clean tungsten (110) surface, reaction C3H9Si* → CH3* + C2H6Si* at a full inhibitor layer of chlorotrimethylsilane (bound by SiMe3Cl → SiC3H9* + Cl*; 2.0 per nm²), 1.48 nm² supercell / r2SCAN+rVV10 / dTS(Si–C) of the bond cleaved in the reaction: 2.40 Å / lower bound on ν_imag of the transition state: 226 cm⁻¹ / ΔE_ZPE‡: -0.04 eV